DFT results

1T-Lu2CCl2 (space group P-3m1)
functional: DFT (LDA)
elastic constant C13: 13.30 GPa
elastic constant C33: 47.47 GPa
elastic constant C44: 9.33 GPa
Poisson's ratio (Hill average): 0.254

As4 Cd1 Cu1 Ge2 (space group #82), biaxial ε∥ = +2.4%, (001) plane
functional: DFT-PBEsol
volume: 23.4 Å³/atom